Crystal & Space group & Case & Method & Calculated band gap [eV] & measured \\
\hline
SnZnTi2 & I4/mmm, No. 139 & (100) slab, 4.0-Å-thick slab & r2SCAN+D3(BJ) & 0.00 & - \\
Mo5NbTa2 & I4/mmm, No. 139 & (100) slab, 11.2-Å-thick slab & SG4 & 0.00 & - \\
Bi2AuSb & R-3m, No. 166 & (11-20) slab, 10.7-Å-thick slab & PBEsol & 0.00 & - \\
GaPdMg & I4mm, No. 107 & (100) slab, 8.1-Å-thick slab & HSE06 & 0.00 & - \\
RhIr3 & - & (111)-oriented film, thickness ≈ 9 Å, Co substituted for the outermost Rh & PBEsol+DMFT & 0.00 & - \\
NaPoSe2 & I4_1/amd, No. 141 & (001) slab, 11.9-Å-thick slab & HSE06 & 0.00 & - \\
Sr3Al2Ge4 & C2/m & (110) surface, 3.9 Å film & PBEsol & 0.18 & - \\
SnAgSb & Pbca, No. 61 & - & r2SCAN & 0.00 & - \\
Ti6C5 & - & (110)-oriented film, ~9 Å thick & r2SCAN & 0.00 & - \\
Ga2ZnPdSr & I-4m2, No. 119 & - & HISS & 0.00 & - \\
Zr2N2O & C2/m & (001) surface, 12.2 Å film & HSE06 & 3.07 & - \\
AlV3 & Cmmm, No. 65 & - & rMS-RPBEl & 0.00 & AlV3 (A15, Pm-3n): band gap 0 eV (a metal, no gap) \\